Simulation summary

According to HISS, technetium at the titanium position (TcTi) in rutile (TiO2) (net spin 1 μB at charge +2 and 2 μB at charge +1) (remark: depends on the cell's size; such values missed their lab check) has a lattice relaxation energy in charge state +2, starting from the relaxed structure of charge state +1 of 1.02 eV, a Huang–Rhys factor S for relaxation in charge state +2 from the geometry of charge state +1 of 22, an effective phonon energy ħΩ in charge state +2, along the +2/+1 configuration coordinate of 39 meV, a lattice relaxation energy in charge state +1, starting from the relaxed structure of charge state +2 of 1.08 eV, a Huang–Rhys factor S for relaxation in charge state +1 from the geometry of charge state +2 of 26 and an effective phonon energy ħΩ in charge state +1, along the +2/+1 configuration coordinate of 36 meV.
According to optB88-vdW//rev-vdW-DF2, *Ta(NH3)I → *Ta(NH2)(HI) on ε-TaN(10-11) (N-terminated) (remark: the same calculation in rev-vdW-DF2 missed its lab check; the path's real top is probably higher; only an estimate, as no saddle converged) has an ETS − EIS, with the adsorbed reactant as initial state of 1.70 eV.
At the HSE06 on r2SCAN+rVV10 geometries level, a bilayer of GaSe-type GaInTe2 (Te-Ga-In-Te from the bottom) in AbbA BccB stacking (sites lettered from the bottom, anions in capitals) (remark: not checked against measurements) shows a calculated energy band gap of 1.56 eV.
According to BEEF-vdW on rev-vdW-DF2 geometries, an ordered monolayer of the sulfonic acid C6H6O3S (R-SO3H → RSO3* + H*, R = phenyl, H* on a surface anion) on clean RuO2(110) surface (3.4 molecules per nm², 2 per cell) (remark: this kind of calculation missed its lab check; r2SCAN+rVV10's magnetism here may be an artefact; such changes were mostly too negative; without spin, though the layer may be magnetic) has a WF shift vs. uncoated substrate of -0.73 eV.
According to hybrid DFT (HSE06), an O vacancy near the interface of monoclinic ZrO2(001) on amorphous SiO2 (5.9 Å into the monoclinic ZrO2 from interface 2, at a site bonded to 3 Zr) (remark: one site in one model) has a spin-only total magnetic moment of the supercell, charge state -1 of 1 μB, a shortest Zr···Zr separation across the vacancy, charge state -1 of 3.20 Å and a Hirshfeld spin population of the most spin-polarized atom, Zr, charge state -1 of 0.37 μB.
At the DFT (r2SCAN) level, an O atom (bonded to 2 In and 1 Zn; to 2 In and 2 Zn without the defect; 3.46 Å from the defect) at interstitial H (charge -1; as a hydroxyl; nearest metals Zn at 2.4 Å, In at 2.5 Å, Zn at 2.6 Å, In at 2.8 Å and In at 3.1 Å) in amorphous In-Zn-O with In:Zn = 2:1 (remark: such values missed their lab check; a learned potential made the glass; metals trap two of the electrons, and in HSE06 such forms are almost never as stable as charge +1; includes a lasting rearrangement of the glass) shows a ¹⁷O quadrupole coupling constant (C_Q) of 3.94 MHz and a η (EFG) of 0.32.
According to PBEsol on rescaled r2SCAN geometries, (100) cleavage through a layer of substitutional Ni on Cu sites in Cu in Fm-3m (3.92 Ni per nm² or 1 per 4 primitive cells of the plane, neutral cell, cut between atomic planes 1.79 Å apart) (remark: not checked against measurements) has a W_sep(with Ni) − W_sep(pure) per Ni atom for rigid cleavage of 0.40 eV, a maximum traction under rigid separation (estimated at the r2SCAN peak-traction opening) of 26.8 GPa and a peak traction change Δσ_max/σ_max,0 relative to the pure crystal (estimated at the r²SCAN peak opening) of 7.4 %.
At the HSE06 ΔSCF level, a Ga atom (bonded to 3 O at 1.93 to 2.13 Å; 1.5 Å from the defect's centre; 3.8 Å into the β-Ga2O3 from the interface) at an O vacancy (charge 0; 3.1 Å into the β-Ga2O3 from the interface) in a stack of a-Al2O3/β-Ga2O3(-201) (remark: atoms' shifts narrowly missed their lab check; one small model of the interface; the glass has partly ordered) shows a Ga 2p core-level shift relative to the mean line in defect-free β-Ga2O3 of -1.04 eV.
At the r2SCAN + T-matrix and Boltzmann transport level, aluminum at the tin position (AlSn) in cassiterite (SnO2) (neutral, 1 unpaired electron, 1e20 defects/cm³, averaged over directions) (remark: this method missed its lab check; leaves out scattering by the defect's spin or reorientation; sensitive to a small gap between the defect's levels) shows a lattice thermal conductivity κL at 300 K for a boundary mean free path of 20 nm of 9.56 W/(m·K), a lattice thermal conductivity κL at 300 K for a boundary mean free path of 100 nm of 16.4 W/(m·K) and a lattice thermal conductivity κL at 300 K for a boundary mean free path of 1000 nm of 24.8 W/(m·K).
According to r2SCAN molecular dynamics, one impact of a neutral 25 eV Kr atom on bare m-HfO2(-111) surface (incident along the normal, aimed at a point 0.1 Å from the highest Hf atom, on a line that passes 1.69 Å from O at the top and 0.10 Å from Hf 0.9 Å below the top, slab at 0 K, depths below the host's highest atom, negative above it) (remark: the total energy wasn't well conserved; one trajectory, not a mean) has an E_kin of the projectile at 58.7 fs of 4.18 eV, an E_kin of the projectile at 76.7 fs of 5.31 eV, an E_kin of the projectile at 94.4 fs of 5.45 eV and an E_kin of the projectile at 112.7 fs of 5.44 eV.
According to DD-PBE0 on HSE06 geometries, the germanium–calcium complex (GeAl–CaAl) in corundum (Al2O3) (charge -1, spin 1/2, about C3 symmetry, nucleus: Al with 6 O at 1.82 to 1.99 Å, 2.83 Å from the atom with the most spin, mean of 3 alike) (remark: this charge is never the stable one; the isotropic part lacks core polarization) has a ²⁷Al Fermi contact coupling A_iso of -4.49 MHz and a ²⁷Al anisotropic hyperfine constant b (A∥ = a + 2b) of 0.48 MHz.
At the DFT (r2SCAN) level, an O atom (bonded to 2 In and 2 Ga; to 1 In and 2 Ga without the defect; 3.08 Å from the defect) at an O vacancy holding one H (charge +1; as H on metal; the missing O was bonded to 2 Ga and 1 Zn; nearest metals Ga at 1.7 Å, Zn at 2.2 Å, Ga at 2.2 Å, Zn at 2.8 Å and Ga at 3.2 Å) in a-InGaZnO (In:Ga:Zn = 2:3:1) (remark: such values missed their lab check; a learned potential made the glass; includes a lasting rearrangement of the glass) shows a ¹⁷O quadrupole coupling constant (C_Q) of -2.58 MHz and a η (EFG) of 0.86.
At the LC-ωPBE-D3(BJ)/SMD//B3LYP-D4 with no outer waters level, the aqueous conversion of [Sr(NH2OH)(OH)(H2O)6]⁺ (dodecahedral, singlet, ligand bound by 1 amine N, protonated at O on N) to [Sr(NH2O)(H2O)6]⁺ (capped octahedral, singlet, ligand bound by 1 O on N) (balanced by liquid water; ligand, in any protonation state: hydroxylamine) (remark: not checked against measurements) shows a ΔG° at 25 °C of 16.4 kJ mol⁻¹.
According to hybrid DFT (HSE06), interstitial O near the interface of amorphous ZrO2 on amorphous Al2O3 (5.1 Å into the amorphous Al2O3 from interface 2, bonded to 2 O at charge +2, bonded to 3 Al at charge -2) (remark: one site in one model; its depth differs with its charge) has a spin-only total magnetic moment of the supercell, charge state +1 of 1 μB, a shortest bond distance from the O atom, to a neighboring O, charge state +1 of 1.303 Å, an intrinsic atomic orbital charge, O atom, q = +1 of -0.17 e and a Hirshfeld spin population of the most spin-polarized atom, O, charge state +1 of 0.45 μB.
At the r2SCAN+rVV10 level, the reaction O-Co(C5H5)* + HCOOH → O-Co(O2CH)* + CpH (co-reactant's ligand exchange; following O-H* + CoCp2 → O-Co(C5H5)* + CpH; the grafted Co is bonded to one O and one OH of the surface) on hydroxylated (101) surface of α-cristobalite SiO2, 4.9 OH nm⁻², all single silanols (1.63 nm² cell) (remark: not checked against measurements; the reference surface isn't in its lowest form) shows a product desorption energy of 0.41 eV.
According to rev-vdW-DF2, F loss from TaF5* to give TaF4* and F* on the Si-terminated (10-12) facet of TaSi2 already carrying 15.7 Si adatoms per nm² (1.53 nm² cell) (remark: this method missed its lab check on clean surfaces' barriers; the surface itself rearranges; the layer rearranges into a lower form than its reference; the layer has a lower arrangement that the search missed; the layer is metastable) has an activation energy of the reverse reaction from the separately adsorbed products of 0.20 eV.